crystal & system & theory & remark & share of the named motion in the band [%] \\
\hline
(101) surface of α-cristobalite SiO2 with 4.9 Q³ silanols/nm² & band of the skeletal bend at CH bonded to two C and Ru (mixed with the antisymmetric Ru-C stretch of CH bonded to two C and Ru; the lower in wavenumber of 2 such; 2 modes per cell) at the reacting site before the step O-Ru(C5H5)* + H2O + H2O → O-Ru(OH)* + CpH + H2O (earlier: RuCp2 binds at O-H and loses Cp as CpH), 1.6 nm² cell & r²SCAN+rVV10 & - & 59 \\
clean Si(001)-2×1 & band of the rock of GeH3 bonded to Si (mixed with the motion of the slab's own bonds; 2 modes per cell) at the reacting site after the step GeH4(g) → GeH3* + H* (at the two atoms of one dimer (bare Si and bare Sn)), 2.4 nm² cell & r²SCAN+rVV10 & the product may have lower forms & 78 \\